amorphous In-Ga-Zn oxide (In:Ga:Zn = 2:1:2), In atom (neighbours O at 2.02, 2.03, 2.14 and 2.22 Å; nearest metal Zn at 2.97 Å; 2.06 Å from the defect) at an O vacancy (charge +1; the missing O was bonded to 1 In, 1 Ga and 1 Zn; nearest metals Ga at 1.7 Å, Zn at 1.9 Å, In at 2.1 Å, Zn at 3.3 Å and In at 3.4 Å)
functional: HSE06 on r2SCAN geometries
remark: not checked against measurements; a learned potential made the glass; this method's Ga and In couplings were 30 to 70% too small in two measured radicals; the isotropic part lacks core polarization; this form is never the stable one in HSE06
isotropic ¹¹⁵In hyperfine coupling: 593 MHz
principal ¹¹⁵In hyperfine value (smallest in size): 554 MHz
principal ¹¹⁵In hyperfine value (middle in size): 556 MHz
principal ¹¹⁵In hyperfine value (largest in size): 670 MHz

ferroelectric o-phase (Pca21) Hf<sub>0.5</sub>Zr<sub>0.5</sub>O<sub>2</sub> (001) layer between two grounded Mo (110) contacts, 8 cation planes thick, ordered alloy, bcc Mo strained to fit the film, abrupt single-domain model, polarization counted from cubic fluorite, with Ta in place of all the outermost cations and 1/2 O added for each outermost cation at its top interface
functional: RPBE on r2SCAN+rVV10 geometries
remark: not checked against measurements
difference between the polarities in the two interfaces' mean electron barrier (polarized up minus down): -0.29 eV
energy difference between the polarities (polarized up minus down): -0.28 J/m²

an isolated pair of neutral Ar and Zr atoms, lowest electronic state found, spin-unrestricted
functional: scalar-relativistic MP2
remark: unlike r2SCAN's
net number of unpaired spins (2.4 Å apart): 2
net number of unpaired spins (2.6 Å apart): 2
net number of unpaired spins (2.8 Å apart): 2
net number of unpaired spins (3 Å apart): 2

one Sn atom on suspended single-layer 1H-WS<sub>2</sub> containing one W vacancy
functional: HSE06+rVV10 on r2SCAN+rVV10 geometries
remark: not checked against measurements; a trap on the path costs more to leave; leaving the opening costs more
barrier to pass through the sheet from where it lands: 0.90 eV